Computed values

formula, case, theory, remark, net atomic charge on the attacked B (Bader) [e], AIM charge on the departing oxygen atom [e]
borophosphosilicate glass with three B and two P to 14 Si (modelled as Si28B6P4O75), "reaction B-O + H2 → B-H + H-O of one molecule with one B-O bond, at one 1.35 Å bond picked for a low transition state, with the attacked B bonded to 3 O, and the leaving O to 1 B and 1 Si at an angle of 134° to the bond, before the molecule comes", r²SCAN+rVV10, the glass is a bond-switching model, 2.44, -1.61